Simulation summary

chlorinated (-111)-oriented slab of monoclinic HfO2 with 9.2 × 10¹⁴ chlorine atoms per cm², reaction Hf* + 4 Cl* + 2 HCOOH(g) → Hf vacancy + HfCl2(HCOO)2(g) + 2 HCl(g) at a top Hf atom (originally bonded to 4 O and 3 Cl), 1.31 nm² surface cell by rev-vdW-DF2//r2SCAN+rVV10 (remark: r2SCAN+rVV10 missed its lab check on which materials etch; includes the strain of a crowded layer; may include a rearrangement of the surface) => overall reaction energy per atom removed 0.90 eV
bulk AlF3 (R-3c), etch reaction AlF3(s) + 3 H(Me2amd)(g) → Al(Me2amd)3(g) + 3 HF(g) (Me2amd = N,N'-dimethylacetamidinate) by ωB97M-V//r2SCAN+rVV10 (remark: only r2SCAN+rVV10 has a lab check's verdict) => overall reaction energy per atom removed 4.20 eV
fluorinated α-Al2O3 (0001) surface with an F coverage of 10.2 nm⁻², reaction Al* + 3 F* + 2 Hacac(g) → Al vacancy + AlF(acac)2(g) + 2 HF(g) at a top Al atom (originally bonded to 3 F and 3 O), with surface reconstruction, 1.37 nm² surface cell by ωB97M-V//r2SCAN+rVV10 (remark: r2SCAN+rVV10 missed its lab check on which materials etch; the starting site has a lower form; the surface has many rebuilt forms, and lower ones may exist) => overall reaction energy per atom removed 3.40 eV
solid HfF4 (C2/c), etch reaction HfF4(s) + 2 CH3COOH(g) → HfF2(CH3COO)2(g) + 2 HF(g) by rev-vdW-DF2//r2SCAN+rVV10 (remark: only r2SCAN+rVV10 has a lab check's verdict) => overall reaction energy per atom removed 2.20 eV